First-principles data

When cubic manganese germanide (Mn7Ge) (space group Fm-3m) is calculated with PET-OMat-S (machine-learned potential) (remark: without LO-TO splitting), the highest zone-center phonon frequency is 287 cm⁻¹. We ran rVV10 on cubic intermetallic TiMnFePt (space group F-43m) (remark: without LO-TO splitting) and found that its highest zone-center phonon frequency is 241 cm⁻¹. When cubic Co2O3 (cobalt sesquioxide) (space group Ia-3) is calculated with r2SCAN (remark: without LO-TO splitting), the highest zone-center phonon frequency is 725 cm⁻¹. We ran HSE06 on CrMo3C2N2 (space group P3m1) (remark: without LO-TO splitting) and found that its highest zone-center phonon frequency is 736 cm⁻¹. When orthorhombic HgCd2SSe2 (space group Cmc2_1) is calculated with SevenNet-l3i5 (machine-learned potential) (remark: without LO-TO splitting), the highest zone-center phonon frequency is 251 cm⁻¹. We ran PET-OMat-S (machine-learned potential) on Ta2W4C3N3 (space group P3m1) (remark: without LO-TO splitting) and found that its highest zone-center phonon frequency is 722 cm⁻¹. When Sn3Si2GeN8 (space group Cm) (at 2.5 GPa) is calculated with r2SCAN (remark: without LO-TO splitting), the highest zone-center phonon frequency is 903 cm⁻¹. We ran MACE-MPA-0 (machine-learned potential) on orthorhombic intermetallic PdCo2Sn2 (space group Pmma) (remark: without LO-TO splitting) and found that its highest zone-center phonon frequency is 229 cm⁻¹.